Calculated properties

Task: estimate the DFT (r2SCAN) result for the neutral point defect Ag_{Mg} in Zn₂AgMg (#119) (32-atom simulation cell, with respect to the elemental phases).
Answer: formation energy 0.24 eV